DFT results

Task: estimate the r2SCAN+rVV10 result for an unsupported 4-cation-layer slab model of the rutile (P42/mnm) TiO2 (110) surface (2×1 cell, with 5 H2O taken up on each face per 38 Å² cell) (remark: not checked against measurements).
Answer: surface stress along the cell's 5.90 Å edge (positive if tensile) -0.05 N/m, surface stress perpendicular to the cell's 5.90 Å edge (positive if tensile) -0.23 N/m and magnitude of the shear surface stress along the cell's 5.90 Å edge 0.01 N/m

Task: estimate the LC-ωPBE result for an N dangling bond (backed by two Si) near the interface of Si3N4 on the polar faces of GaN (2.4 Å into the amorphous Si3N4 from interface 2, the N face, (000-1), of GaN against Si3N4, total charge 0, reaction: N• + H2 → N-H + H) (remark: one path at one site in one model; the released atom ends up bonded, not free; not checked against measurements).
Answer: energy of the initial state relative to the neutral dangling bond alone and H2 in the gas 0.35 eV, energy of the transition state relative to the neutral dangling bond alone and H2 in the gas 1.38 eV and reaction energy from separated reactants to separated products 0.16 eV

Q: What does r2SCAN+rVV10 give for (0001)-oriented wurtzite AlN between short-circuited nickel-terminated NiAl(001) electrodes (8 cation planes thick, CsCl-type NiAl strained to fit the film, abrupt single-domain model, planes counted from the interface that the polarization points away from) (remark: not checked against measurements; the electrode is strained by up to 6.0%)?
A: The mean cation Bader charge in cation plane 1 is 2.39 e, the mean cation Bader charge in cation plane 2 is 2.40 e, the mean cation Bader charge in cation plane 3 is 2.40 e, the mean cation Bader charge in cation plane 4 is 2.40 e, the mean cation Bader charge in cation plane 5 is 2.40 e and the mean cation Bader charge in cation plane 6 is 2.40 e.

Task: estimate the r2SCAN+rVV10 result for the reaction AsH3(g) + H* → AsH2* + H2(g) (exchange with a surface group; the two bonds swap partners) at a surface Ge atom on hydrogen-covered germanium (110) surface (1.36 nm² cell).
Answer: length of the new As-Ge bond in the product 2.46 Å

Q: What does a mean-field microkinetic model on optB88-vdW//rev-vdW-DF2 (worse than guessing on published processes) give for thermal ALD of Rh on Rh(111) from Rh(C2H4)2(acac), then AlH3(N(CH3)3) (doses: 10 Pa for 2 s then 100 Pa for 10 s, with 5 s purges, acac: acetylacetonate) (remark: this model missed its lab check; the model has no sink for the precursor's carbon, so any that stays limits growth; the cycles deposit an excess of the co-reactant's metal, with solid RhAl favoured; the co-reactant alone keeps depositing its own metal)?
A: The net Rh growth per cycle (100 °C) is 0.010 atoms/nm² and the net Rh growth per cycle (200 °C) is 0.012 atoms/nm².

Task: estimate the rev-vdW-DF2//r2SCAN+rVV10 result for the reaction HfCp2Cl2 → Hf(C5H5)2Cl* + Cl* (HfCp2Cl2 = dichlorobis(cyclopentadienyl)hafnium) at a full inhibitor layer of butanethiol (bound by BuSH → C4H9* + S* + ½ H2; 2.7 per nm²), less one molecule per cell, on W (110), bare (1.48 nm² cell) (remark: not checked against measurements; other bonds change too; the inhibitors move aside, over an unknown barrier).
Answer: reaction energy (from the separated reactants to the adsorbed products) -0.89 eV

Q: What does rev-vdW-DF2//r2SCAN+rVV10 give for the reaction Si* + H(Me2amd)(g) → Si(Me2amd)* + H* (on O) (Me2amd = N,N'-dimethylacetamidinate) at a top Si atom (originally bonded to 4 O) on a-SiO2 carrying 1.4 free OH nm⁻² (1.45 nm² cell) (remark: not checked against measurements; a state may be metastable; one patch of a glass that a learned potential made; the site is in a strained three-membered ring; the surface is metastable, as it has a lower form)?
A: The reaction energy of the ligand's uptake is -1.36 eV.

Task: estimate the ωB97M-V//ωB97X-D3(BJ) result for the reaction RhCl(CO)2(g) + e⁻ → RhCl(CO)⁺(g) + CO(g) + 2e⁻ (remark: not checked against measurements; unsure, as CCSD(T) disagrees).
Answer: thermochemical threshold energy at 0 K 10.73 eV

Q: What does r2SCAN give for the perfect screw dislocation in AlAs (F-43m) (Burgers vector 1/2⟨110⟩, line along ⟨110⟩, core structure: glide set, reconstructed with a double period, dipole array with cores 20 Å apart) (remark: not checked against measurements)?
A: The core energy (core radius b) is 0.474 eV/Å, the line energy (core and elastic parts) is 0.841 eV/Å, the prelogarithmic elastic factor is 0.336 eV/Å and the excess volume per unit length is 2.2 Å³/Å.

Task: estimate the r2SCAN+rVV10//rev-vdW-DF2 result for the decomposition of adsorbed Mo(NH)(OH) to adsorbed Mo(NH) and OH over the Mo/N-terminated (001) surface of β-Mo2N (remark: this method puts whole depositions too far uphill; the program warned about an electronic state).
Answer: reaction energy (each species adsorbed separately) 1.46 eV

Task: estimate the HSE06 on r2SCAN geometries result for an O atom (bonded to 3 Ga; 3.22 Å from the defect) at interstitial H (charge -1; as a hydroxyl; nearest metals In at 2.6 Å, Zn at 2.6 Å, Ga at 3.0 Å, Ga at 3.0 Å and Ga at 3.1 Å) in amorphous InGaZnO4 of low density (5.24 g/cm³) (remark: such values missed their lab check; a learned potential made the glass; metals trap two of the electrons, and in HSE06 such forms are almost never as stable as charge +1; the sign means little, as η is near 1).
Answer: quadrupole coupling C_Q of ¹⁷O 3.84 MHz

Q: What does PBE0-D3(BJ)//ωB97X-D3(BJ) give for the reactant complex of the gas-phase protolysis Ru(EtCp)(dmpd) + HCl → Ru(EtCp)Cl + Hdmpd (singlet; Hdmpd: 2,4-dimethyl-1,3-pentadiene, dmpd: 2,4-dimethylpentadienyl) (remark: not checked against measurements)?
A: The enthalpy at 298 K relative to the separated reactants is -36.1 kJ/mol.

Q: What does PBEsol ΔSCF on r2SCAN+rVV10 geometries give for a Cl atom (bonded to 3 Mo of the surface; one of 2 alike) of reacted TiCl4 (split into Cl2Ti (on Mo and O) and 2 × Cl (on Mo)) on Mo(110) with one threefold-site O atom per two top-layer Mo atoms (2×1 periodicity) (coverage 0.89 per nm²) (remark: not checked against measurements; other products may be lower)?
A: The core-level Cl 2p3/2 binding-energy shift (relative to Cl bonded to Ti in gaseous TiCl4, after adding the adsorbate-free surface's work function) is -1.87 eV.

Q: What does PBEsol give for Al on Ta's site in θ-TaN (P-6m2) (remark: not checked against measurements)?
A: The lowest principal value of the elastic dipole (positive if it expands the crystal) is -4.4 eV, the middle principal value of the elastic dipole (positive if it expands the crystal) is -4.4 eV and the highest principal value of the elastic dipole (positive if it expands the crystal) is -3.6 eV.

Task: estimate the r2SCAN + transition-state theory with a kT/h prefactor result for the nitrogen dangling bond with two Si back-bond neighbors near the interface between nitrided SiO2 and Si(001) (1.9 Å into the amorphous SiO2 from interface 2, total charge 0, reaction: N-H + H′2 → N-H′ + HH′) (remark: one path at one site in one model; the same calculation in HSE06 missed its lab check).
Answer: log10 of the zero-point-corrected forward rate per second (at 125 °C) -31.8, log10 of the zero-point-corrected forward rate per second (at 400 °C) -13.3, log10 of the zero-point-corrected reverse rate per second (at 125 °C) -31.8 and log10 of the zero-point-corrected reverse rate per second (at 400 °C) -13.3

Task: estimate the scalar-relativistic r2SCAN result for an isolated neutral Br–W atom pair (lowest electronic state found, positive if the W end is positive).
Answer: dipole moment (0.35 Å apart) -0.35 D, dipole moment (0.4 Å apart) 1.77 D, dipole moment (0.45 Å apart) 0.22 D, dipole moment (0.5 Å apart) -3.26 D, dipole moment (0.6 Å apart) -3.97 D and dipole moment (0.7 Å apart) -3.48 D

Task: estimate the B2GP-PLYP-D3(BJ)//ωB97X-D3(BJ) result for the gas-phase ion-pair formation e⁻ + ZnMeEt → ZnEt⁺ + CH3⁻ + e⁻ (remark: not checked against measurements).
Answer: thermochemical threshold energy at 0 K 9.99 eV

Q: What does HSE06 on r2SCAN geometries give for an In atom (bonded to 6 O and 1 H; to 6 O without the defect; 2.02 Å from the defect) at interstitial H (charge -1; as H on metal; nearest metals In at 1.9 Å, In at 2.0 Å, In at 2.2 Å, In at 3.2 Å and Zn at 3.3 Å) in amorphous InZnO_x (In/Zn = 5/1) (remark: such values missed their lab check, which had only other elements; a learned potential made the glass; usually not the lowest form at this charge)?
A: The quadrupole coupling C_Q of ¹¹⁵In is -96 MHz.

Task: estimate the PBE0-D3(BJ) on r2SCAN+rVV10 geometries result for the reaction Al-O + H2O → Al-OH + H-O of one molecule with one Al-O bond in MgAl2O4 in the amorphous state (at one 1.84 Å bond picked for a low transition state, with the attacked Al bonded to 5 O, and the leaving O to 2 Al and 1 Mg at angles of 94° and 141° to the bond) (remark: a learned potential made the glass; leaves out any barrier to the bond's final parting).
Answer: theoretical gap of the cell at Γ (at the transition state) 5.92 eV

Task: estimate the TASK result for HfBe2 (P6/mmm) (remark: not checked against measurements; the lattice has imaginary phonons at 295 K in one or more functionals).
Answer: product ρλ of resistivity and mean free path (constant mean free path, along a) 10.2 ×10⁻¹⁶ Ω m², product ρλ of resistivity and mean free path (constant mean free path, along c) 7.20 ×10⁻¹⁶ Ω m² and product ρλ of resistivity and mean free path (constant mean free path, averaged over directions) 8.95 ×10⁻¹⁶ Ω m²

Task: estimate the scalar-relativistic r2SCAN result for an isolated pair of neutral Mn and Ba atoms (lowest electronic state found, relative to the separate atoms) (remark: not checked against measurements).
Answer: interaction energy (0.7 Å apart) 654.4 eV, interaction energy (0.8 Å apart) 402.3 eV, interaction energy (0.9 Å apart) 246.2 eV, interaction energy (1 Å apart) 151.1 eV, interaction energy (1.1 Å apart) 95.32 eV and interaction energy (1.2 Å apart) 61.53 eV

Task: estimate the B3LYP-D4/C-PCM result for the second intermediate in the aqueous cleavage of the Si-N bond of SiF-NH at a corner of the cage Si4(NH)6, whose other corners bear H (a cluster model of silicon nitride) by HF2⁻ (3 further explicit waters, etchant at 1 mol/L, associative path; at this point: adduct).
Answer: Si-N distance (bond to the leaving group) 2.053 Å

Task: estimate the ωB97M-V/SMD//B3LYP-D4 with no outer waters result for the aqueous conversion of [MnCl(OH)(H2O)4] (octahedral, sextet) to [MnCl(OH)(H2O)2] (tetrahedral, sextet) (balanced by liquid water) (remark: not checked against measurements; a structure keeps a stray imaginary mode).
Answer: standard Gibbs energy change at 25 °C -14.2 kJ/mol

Task: estimate the PBEsol on r2SCAN geometries result for 1/2[1-10](110) slip in cubic titanium nitride (TiN) (Fm-3m, no. 225) (remark: not checked against measurements).
Answer: unstable stacking fault energy (relaxed only along the normal) 1549 mJ/m²

Task: estimate the LAK on r2SCAN geometries result for an O atom (bonded to 2 In and 2 Zn; 3.47 Å from the defect) at interstitial H (charge -1; as H on metal; nearest metals In at 1.9 Å, In at 1.9 Å, In at 3.1 Å, Zn at 3.1 Å and Zn at 3.2 Å) in amorphous InZnO_x (In/Zn = 1/2) (remark: such values missed their lab check; a learned potential made the glass; usually not the lowest form at this charge).
Answer: quadrupole coupling C_Q of ¹⁷O -0.87 MHz

Task: estimate the r2SCAN+rVV10 result for one Y atom on free-standing single-layer h-BN with a one-ring hole of six atoms, mono-H-terminated at its 6 rim atoms (remark: this method missed its lab check).
Answer: binding energy (at its deepest site, against the free atom, positive if bound) 1.03 eV, energy relative to the free atom (at the transition state for passing through) -0.44 eV, energy relative to bulk Y (at its deepest site) 3.30 eV, energy relative to bulk Y (at the transition state for passing through) 3.90 eV, energy relative to an adatom on the pristine sheet (at its deepest site) -0.42 eV and energy relative to an adatom on the pristine sheet (at the transition state for passing through) 0.18 eV

Task: estimate the r2SCAN-D4//ωB97X-D3(BJ) result for gaseous GaH2F (name: fluorodihydridogallium) (remark: not checked against measurements).
Answer: adiabatic ionization energy (the cation is rearranged) 9.38 eV, adiabatic electron affinity 0.60 eV and anion vertical detachment energy 1.50 eV

Task: estimate the PBE0-D3(BJ)/SMD//B3LYP-D4 with no outer waters result for the aqueous equilibrium [MoO4]²⁻ + C6H6O ⇌ [MoO3(C6H5O)(OH)]²⁻ (ligand, in any protonation state: phenolate) (remark: not checked against measurements, and ωB97M-V/SMD's mean absolute error on binding constants is 8.1 log units).
Answer: log10 of the equilibrium constant at 25 °C -11.0

Q: What does r2SCAN+rVV10 give for layered hexagonal AlN alloyed with Mg and Si (16.7% and 16.7% of the cation sublattice, respectively), flat layers imposed (stress-free, one quasi-random Al32Mg8Si8N48 cell) (remark: not checked against measurements)?
A: The energy relative to the wurtzite phase is 241.9 meV per formula unit.

Q: What does HSE06 on r2SCAN+rVV10 geometries give for wz-Ga0.75Sc0.25N with a cation-site Al concentration of 8.33% (stress-free, one quasi-random Ga32Sc12Al4N48 cell, lowest unconstrained path found for polarization reversal in 48 formula units)?
A: The theoretical band gap (at the transition state) is 3.40 eV.

Q: What does ωB97M-V/SMD//B3LYP-D4 give for TS1 for Si-O hydrolysis of Si(OH)3-OSiH3 (SiO2 cluster model) in water (3 further explicit waters, in pure water, associative path; at this point: Si-O forms)?
A: The Si-O Wiberg bond order (bond to the leaving group) is 0.65, the intrinsic atomic orbital charge on the central Si is 1.90 e, the intrinsic atomic orbital charge on the leaving O is -1.03 e and the Si-O Wiberg bond order (forming bond) is 0.23.

Q: What does PBE0-D3(BJ) give for the gas-phase reaction HfCp(NMe2)3 + HF → HfF(NMe2)3 + CpH (remark: not checked against measurements)?
A: The reaction enthalpy at 298 K is -36.7 kJ/mol and the reaction entropy at 298 K and 1 bar is 46 J/(mol K).